Calculated properties

crystal, space group, system, theory, a_iso(¹⁷O) [MHz], anisotropic ¹⁷O hyperfine coupling constant b (A∥ = a + 2b) [MHz], ¹⁷O nuclear quadrupole coupling e²Qq/h [MHz], Voronoi spin population of the atom [electrons]
α-quartz SiO2, P3221, "Sn on Si's site next to a vacancy of O, charge -1, spin 1/2, about C1 symmetry, nucleus: O with 1 Si at 1.57 Å and 1 Sn at 2.04 Å, 2.04 Å from the atom with the most spin", DD-PBE0 on HSE06 geometries, -124, -13.9, -4.18, 0.098